DFT results

Ta2V3W (R-3m) was studied in HSE12s, where its DOS within ~0.4 eV of E_F equals 0.449 states/eV per atom. Within WC, thallium substituting for aluminum in β-Mn-type Mo3Al2C (1 in 8) (remark: doubtful: it includes the strain energy of another functional's geometry) is found to have a ΔE_sub of 1.82 eV. Within DFT-LDA, indium substituting for cobalt in Heusler MnCo2Si (Fm-3m) (6.25% In) is found to have a DOS within ~0.4 eV of E_F of 0.616 states/eV per atom, a spin polarisation near the Fermi level of -6.98 %, a cell spin magnetic moment of 39.67 Bohr magnetons and a maximum site-projected spin moment of 2.900 Bohr magnetons. Within r2SCAN meta-GGA, the (010) surface of Sr2CaP4 (Fdd2) (8.6 Å film) is found to have a surface formation energy of 0.57 J/m^2. Silver substituting for sodium (6-fold site) in Fr2Na3I5 (C2/m) (1 in 9) was studied in r2SCAN meta-GGA, where its lattice constant a equals 17.50 Å, its lattice parameter b equals 4.970 Å, its cell length c equals 12.40 Å, its average nearest-neighbor distance at the 6-coordinate dopant site equals 3.204 Å and its change in average atomic volume equals -1.366 %. Nickel substituting for ruthenium in BaLaRu2Ge2 (P4mm) (1 in 8) was studied in MACE-MPA-0 (machine-learned potential), where its ΔE_sub equals 0.26 eV. Within DFT-LDA, the NaAgF2(100) surface (C2/m) (8.2 Å film) is found to have an electron affinity χ of 4.18 eV. Within DFT (PBEsol), MoSe2 (Pa-3) is found to have a computed energy band gap of 0.00 eV. As measured, MoSe2 (P63/mmc) has a band gap of 1.1 eV (n-type). Aluminum substituting for boron in Sc2Ni6B (Fm-3m) (1 in 4) was studied in DFT (PBEsol), where its ΔE_sub equals 1.59 eV. Within DFT (PBEsol), iron substituting for cobalt (site 2 of 4) in Mn3Co7Pt2 (Pm) (1 in 14) (remark: doubtful) is found to have a ΔE_sub of -0.18 eV. Within r2SCAN+rVV10, a neutral In interstitial in In3Se2S2 (R3m) (28-atom cell, from the pure elements) is found to have an energy of formation of -0.37 eV. the Ru2CoAl3(100) surface (P4/nmm) (8.3 Å film) was studied in HISS (remark: doubtful: it includes the strain energy of another functional's geometry), where its surface formation energy equals 2.69 J/m^2. Within r2SCAN meta-GGA, a neutral O interstitial in Sc4O (Pm-3m) (35-atom cell) is found to have a DOS within ~0.4 eV of E_F of 1.265 states/eV per atom. Within MACE-MPA-0 (machine-learned potential), ordered Mg0.25Cd0.75S0.75Se0.25 (P3m1) is found to have an average volume per atom of 26.5 A^3/atom. Within r2SCAN meta-GGA, phosphorus substituting for nitrogen (site 1 of 6) in YTa3N6 (P21/m) (2.78% P) is found to have a lattice constant a of 8.676 Å, a lattice parameter b of 3.175 Å, a cell length c of 8.861 Å, an average nearest-neighbor distance at the 5-coordinate dopant site of 2.595 Å and a change in average atomic volume of 2.295 %. the Nb2WMo4(100) surface (Fmm2) (7.9 Å film) was studied in DFT (PBEsol), where its work function Φ equals 4.03 eV. the AgIn4(100) surface (I4/m) (3.4 Å film) was studied in DFT (PBEsol), where its surface formation energy equals 0.62 J/m^2. Within WC, the Y5N(11-20) surface (R-3m) (5.2 Å film) is found to have a DOS within ~0.2 eV of E_F of 1.613 states/eV per atom. the ordered In0.25Al0.75As0.5Sb0.5(11-20) surface (R3m) (10.6 Å film) was studied in HSE06 hybrid DFT, where its surface formation energy equals 0.59 J/m^2. P substituting for Se in CdInAlSe4 (I-4) (1 in 20) was studied in DFT (PBEsol), where its ΔE_sub equals 2.00 eV. the Ag2SiTe3(010) surface (Cmc21) (11.4 Å film) was studied in HSE06 hybrid DFT, where its electron affinity χ equals 4.01 eV. Within AM05, Ba3Sr5Mg (Imm2) (remark: doubtful: it includes the strain energy of another functional's geometry) is found to have a mixing energy relative to Ba8Mg and Sr8Mg in the I4/mmm structure of -2.246 meV/atom. Within HSE12, the (110) surface of Cu2HgGeS2Se2 (Fmm2) (14.0 Å film) is found to have an electron affinity χ of 4.78 eV. Within r2SCAN meta-GGA, nickel substituting for cobalt in ZrCo4Pd (F-43m) (1 in 16) is found to have a DOS within ~0.4 eV of E_F of 0.937 states/eV per atom, a spin polarisation near the Fermi level of -61.32 %, a cell spin magnetic moment of 23.69 Bohr magnetons and a maximum site-projected spin moment of 1.835 Bohr magnetons.